{"formula": "stannite Cu2ZnGeS4", "measured": "band gap = 2.25 eV (stannite, 300 K, direct)", "xc": "DFT-HSE06", "calculated band gap [eV]": 1.8}
{"formula": "Au2AgSn intermetallic", "sg": "#160", "xc": "BEEF-vdW", "remark": "doubtful", "mean Fermi velocity [10⁵ m/s]": 9.284}
{"formula": "Y3O4At", "sg": "#123", "case": "on the lattice of La3O4At", "xc": "DFT-HSE06", "onset of strong absorption (10 per μm) [eV]": 3.459, "reflectance at 589 nm [%]": 12.64, "refractive index at 589 nm": 2.103, "extinction coefficient at 589 nm": 0.000, "refractive index at 193 nm": 2.248, "extinction coefficient at 193 nm": 0.940}
{"formula": "C16H6S6", "sg": "#15", "case": "at 1.5 GPa", "xc": "optB88-vdW", "calculated smallest direct gap [eV]": 1.591}
{"formula": "U2RhTl8 intermetallic", "sg": "#123", "xc": "rev-vdW-DF2", "net moment [μB/atom]": 0.4}
{"formula": "Mo3VS8", "sg": "P-6m2", "xc": "rev-vdW-DF2", "volume [Å³/atom]": 18}
{"formula": "scrutinyite-type SnO2", "xc": "DFT-r2SCAN", "median energy of the optical transitions [eV]": 9.631}
{"formula": "Ti3Co2Au3 intermetallic", "sg": "#189", "case": "+2.25% shear strain between [11-20] and [0001]", "xc": "DFT-PBEsol", "density of states within about 0.2 eV of the Fermi level [states/eV per atom]": 0.759, "energy relative to the unstrained cell [meV/atom]": 1.441, "shear stress [GPa]": 1.408}
{"formula": "Na2LiCa6N3Te3", "sg": "C2/m", "xc": "DFT-r2SCAN", "energy of formation [eV/atom]": -1.2}
{"formula": "NaAg3SnTe4", "sg": "P-43m", "xc": "DFT-r2SCAN", "density [g/cm³]": 5.184, "mean distance to the nearest neighbour [Å]": 2.845, "lattice constant a [Å]": 6.787, "mean distance from the Sn site to its 4 nearest neighbours [Å]": 2.768}
{"formula": "zirconium chromium antimonide ZrCrSb", "sg": "#62", "xc": "DFT (LDA)", "largest spin moment on one atom [μB]": 2.171}
{"formula": "SnGe11Si2", "sg": "R3m", "xc": "SOGGA", "calculated band gap [eV]": 0.0}